Simulation summary

| crystal | space group | method | min. optical phonon freq. at Γ (imag. as negative) [1/cm] |
|---|---|---|---|
| L12 TaCo3 | Pm-3m | DFT (PBE) | 165.1 |
| AuSbS2 | R3m | DFT (PBEsol) | -30.04 |